CuAu-ordered GaAlAs2 (space group P-4m2), Pb on Al's site, an ordered alloy | G₀W₀@r2SCAN + r2SCAN relaxation energies (remark: spin-orbit coupling matters here, and is left out; not converged with the cell's size; not checked against measurements) | transition level above valence band (+1/0): 1.50 eV
4H-SiC, Cr_Si center, at the 2b Wyckoff position with 4 C nearest neighbours, average distance 1.89 Å | HSE (remark: less sure for a partly filled d or f shell; a charge may not be stable; the host's gap may be too narrow; this method missed its lab check) | transition level above valence band (+1/0): 0.06 eV | transition level below conduction band (+1/0): 3.08 eV | transition level above valence band (-1/-2): 3.05 eV | transition level below conduction band (-1/-2): 0.09 eV; vs experiment: SiC (4H, P63mc): defect level below the conduction band = 0.18 eV (for Cr, donor), defect level below the conduction band = 0.15 eV (for Cr, donor), defect level below the conduction band = 0.15 eV (for Cr, double acceptor, (-/2-) charge transition, hexagonal site, 51Cr implanted, DLTS), defect level below the conduction band = 0.18 eV (for Cr, double acceptor, (-/2-) charge transition, quasicubic site, 51Cr implanted, DLTS)
monoclinic HfO2 (space group P21/c), C on O's site next to interstitial H, on the O site with 3 Hf neighbours at a mean 2.08 Å, net spin 0 μB at charge +3 and 1 μB at charge +2, in a metastable form at charge +3 | r²SCAN (remark: it has rearranged away from the named sites; one charge is never the lowest (negative U); this method missed its lab check) | transition level above valence band (+3/+2): 1.46 eV | transition level below conduction band (+3/+2): 3.13 eV
silver ad-atom on a single freestanding sheet of 2H-phase WS₂ | r2SCAN+rVV10+SOC (remark: such values missed their lab check) | transition level above valence band (+1/0): 0.71 eV | transition level below conduction band (+1/0): 1.00 eV | transition level relative to the vacuum level (+1/0): -5.02 eV | transition level above valence band (0/-1): 2.00 eV | transition level below conduction band (0/-1): -0.29 eV | transition level relative to the vacuum level (0/-1): -3.72 eV
zircon (ZrSiO₄), V_Si center, global-minimum configuration found for each charge state | HSE (remark: a doubtful state; not checked against measurements) | transition level above valence band (-1/-4): 2.97 eV | pressure coefficient of the transition level's height above the valence band (-1/-4): 22 meV/GPa | pressure coefficient of the transition level's depth below the conduction band (-1/-4): 6 meV/GPa
HfZrO₄ (space group Pc, monoclinic), Pt_Hf center, total magnetization (μB): 1 for q = -3, 0 for q = -4 | r²SCAN (remark: it has rearranged away from the named sites; one charge is never the lowest (negative U); this method missed its lab check) | transition level above valence band (-3/-4): 2.89 eV | transition level below conduction band (-3/-4): 1.57 eV
Pt on Mo's site in free-standing monolayer 2H-MoS2 | r2SCAN+rVV10+SOC (remark: its spin or shape changed in this method; such values missed their lab check) | transition level above valence band (+1/0): 0.30 eV | transition level below conduction band (+1/0): 1.43 eV | transition level relative to the vacuum level (+1/0): -5.83 eV | transition level above valence band (0/-1): 1.33 eV | transition level below conduction band (0/-1): 0.40 eV | transition level relative to the vacuum level (0/-1): -4.80 eV
diamond-cubic Ge (space group Fd-3m), K on Ge's site | HSE06 + a hydrogenic model with r2SCAN's band mass (remark: an unsure finite-size correction; not converged with the cell's size; spin-orbit coupling matters here, and is left out; this method missed its lab check) | transition level above valence band (0/-1): 0.01 eV | transition level below conduction band (0/-1): 0.75 eV
S on the W sublattice in 2D Janus WSSe (2H, free-standing monolayer) | HSE (remark: such values missed their lab check) | transition level above valence band (+1/0): 0.22 eV | transition level below conduction band (+1/0): 2.02 eV | transition level relative to the vacuum level (+1/0): -5.59 eV | transition level above valence band (0/-1): 1.48 eV | transition level below conduction band (0/-1): 0.76 eV | transition level relative to the vacuum level (0/-1): -4.34 eV
beta-Ga₂O₃ (space group C2/m, monoclinic), Ptᵢ center | DD-RSH-CAM (remark: a lower state may be missing; spin-orbit coupling matters here, and is left out; less sure for a partly filled d or f shell; the host's gap may be too wide; this method missed its lab check) | transition level above valence band (+4/+2): 2.71 eV | transition level below conduction band (+4/+2): 3.04 eV | transition level above valence band (+2/0): 3.64 eV | transition level below conduction band (+2/0): 2.11 eV
substitutional Pd on the S site in a freestanding pentagonal PdS₂ monolayer | r2SCAN+rVV10+SOC (remark: such values missed their lab check) | transition level above valence band (0/-1): 1.69 eV | transition level below conduction band (0/-1): -0.28 eV | transition level relative to the vacuum level (0/-1): -4.05 eV
zincblende InP, V_In center, spin-polarized, total moment 1 μB at charge state 0 and 2 μB at charge state -1, not the lowest-energy structure but a metastable one at charge state 0 | r²SCAN (remark: the same atoms are lower as another defect; may be a broken-symmetry spin state; the spin is unsure; this method missed its lab check) | transition level above valence band (0/-1): 0.14 eV | transition level below conduction band (0/-1): 0.89 eV
MgAl₂O₄ spinel, Mo_Al center | DD-RSH-CAM (remark: less sure for a partly filled d or f shell; the host's gap may be too wide) | transition level above valence band (+3/+2): 1.94 eV | transition level below conduction band (+3/+2): 7.29 eV | transition level above valence band (+2/+1): 3.08 eV | transition level below conduction band (+2/+1): 6.16 eV | transition level above valence band (+1/0): 4.39 eV | transition level below conduction band (+1/0): 4.84 eV
Au substitutional at the Mo site of freestanding single-layer 2H-MoSe₂ | rev-vdW-DF2 (remark: such values missed their lab check) | transition level above valence band (0/-1): 0.98 eV | transition level below conduction band (0/-1): 0.51 eV | transition level relative to the vacuum level (0/-1): -4.55 eV | transition level above valence band (-1/-2): 1.87 eV | transition level below conduction band (-1/-2): -0.37 eV | transition level relative to the vacuum level (-1/-2): -3.67 eV
alpha-quartz SiO₂, Oᵢ center, global-minimum configuration found for each charge state | r²SCAN (remark: not checked against measurements) | transition level above valence band (-1/-2): 3.76 eV | pressure coefficient of the transition level's height above the valence band (-1/-2): 117 meV/GPa | pressure coefficient of the transition level's depth below the conduction band (-1/-2): -24 meV/GPa
Si₂ON₂ (space group Cmc2₁, orthorhombic), Ru_Si center | r2SCAN with HSE06 band edges (remark: less sure for a partly filled d or f shell; a charge may not be stable; the host's gap may be too narrow) | transition level above valence band (-1/-2): 5.12 eV | transition level below conduction band (-1/-2): 1.49 eV
MgO (space group Fm3̄m, cubic), Hᵢ-Hᵢ complex, global-minimum configuration found for each charge state | DD-r2SCAN (remark: the pair may not be bound; not checked against measurements) | transition level above valence band (0/-2): 7.32 eV | pressure coefficient of the transition level's height above the valence band (0/-2): 32 meV/GPa | pressure coefficient of the transition level's depth below the conduction band (0/-2): 32 meV/GPa
diamond cubic Si (space group Fd3̄m, cubic), In_Si-Au_Si complex, total magnetization (μB): 1 for q = +1, 2 for q = 0 | HSE (remark: the spin is unsure) | transition level above valence band (+1/0): 0.20 eV | transition level below conduction band (+1/0): 0.94 eV
B-Ta₂O₅ (space group C2/c, monoclinic), Ga_Ta center | HSE (remark: a charge may not be stable; the host's gap is unsure) | transition level above valence band (0/-1): 1.16 eV | transition level below conduction band (0/-1): 3.60 eV | transition level above valence band (-1/-2): 1.27 eV | transition level below conduction band (-1/-2): 3.49 eV
wurtzite GaN (space group P63mc), Mg on Ga's site | DD-RSH-CAM (remark: this method missed its lab check) | transition level above valence band (0/-1): 0.68 eV | transition level below conduction band (0/-1): 2.95 eV; vs experiment: GaN (P63mc): defect level below the conduction band = 0.355 eV (for Mg, trap from generic Mg-related defect, not the shallow acceptor); GaN (wurtzite, P63mc): defect level above the valence band = 150 meV (for Mg, 300 K, acceptor, typical activation energy)
α-Si3N4 (space group P31c), C on N's site, on the 2a site with 3 Si neighbours at a mean 1.73 Å | G₀W₀@r2SCAN + r2SCAN relaxation energies (remark: the host's gap may be too narrow; not converged with the cell's size; not checked against measurements) | transition level above valence band (+1/0): 1.73 eV | transition level above valence band (0/-1): 2.91 eV
Ti substitutional at the Mo site of freestanding single-layer 2H-MoTe₂ | dielectric-dependent range-separated hybrid r2SCAN (remark: such values missed their lab check) | transition level above valence band (-1/-2): 1.51 eV | transition level below conduction band (-1/-2): 0.39 eV | transition level relative to the vacuum level (-1/-2): -3.88 eV
monoclinic ZrO₂, Si_Zr-F_O complex, global-minimum configuration found for each charge state | r²SCAN (remark: its two charges lie on unlike sites or axes; not checked against measurements) | transition level above valence band (+1/-1): 3.97 eV | pressure coefficient of the transition level's height above the valence band (+1/-1): 38 meV/GPa | pressure coefficient of the transition level's depth below the conduction band (+1/-1): -38 meV/GPa
h-BN, Cl_N center | G₀W₀@r2SCAN + r2SCAN+rVV10 relaxation energies (remark: an unsure finite-size correction; a charge may not be stable; the host's gap may be too narrow; not converged with the cell's size; not checked against measurements) | transition level above valence band (+2/+1): 2.35 eV